Calculated properties

- trigonal H2Cd2O3 in P-3m1: BEEF-vdW ΔH_f -1.0 eV per atom
- tetragonal NpOSe in P4/nmm, uniaxial strain ∥ [100]: +2.4%, transverse dimensions constant: TASK (remark: doubtful) D(E) averaged from about 0.2 eV below to about 0.2 eV above E_F 0.881 states/eV per atom, spin polarisation of the electronic states near the Fermi level 98.60 %
- trigonal ReTi2S2Se4 in P3m1: r²SCAN+D3(BJ) ΔH_f -0.9 eV per atom
- trigonal SrRh2O6 in P-31m: TM spin polarisation of the electronic states near the Fermi level 25.48 %, maximum site-projected spin moment 0.513 μB
- tetragonal Si5C3 in P-4m2: TPSS reflectance R at λ = 589 nm 25.76 %, index of refraction at 589 nm 2.765, extinction coefficient κ (λ = 589 nm) 0.850, index of refraction at 193 nm 1.571, extinction coefficient κ (λ = 193 nm) 2.611
- monoclinic Ga2Al3P5 in Cm, uniaxially strained by +0.75% along [100]: DFT-HSE06 theoretical smallest direct gap 2.757 eV, median energy of optical transitions 5.521 eV
- Cd3In in Pm-3m, +0.8% biaxial strain in the (001) plane: SevenNet-l3i5 (machine-learned potential) atomic volume 24 Å³/atom
- C6H5N3OS in P21, at 6 GPa: rVV10 cell length a 7.482 Å, unit-cell edge length b 3.336 Å, lattice constant c 10.99 Å, density ρ 2.042 g/cc, ⟨d_NN⟩ 1.226 Å
- SrCoAl2 in Cmcm: DFT-PBEsol ΔH_f -0.3 eV per atom
- H4Hg2N2BrCl in Pmm2, -2.4% biaxial strain in the (001) plane: DFT-PBEsol directionally averaged hole effective mass (harmonic mean) 0.756 m0, energy relative to the unstrained structure 3.026 meV atom⁻¹, mean in-plane normal stress in the tension-positive convention -1.207 GPa
- trigonal B2Al4Sb3As3 in P3m1: PET-OMat-S (machine-learned potential) ΔH_f 0.0 eV per atom
- CrRhNi2 in F222, -1.2% biaxial strain in the (001) plane: mBEEF D(E) averaged from about 0.4 eV below to about 0.4 eV above E_F 0.993 states/eV per atom, spin polarisation of the electronic states near the Fermi level -16.00 %, maximum site-projected spin moment 2.908 μB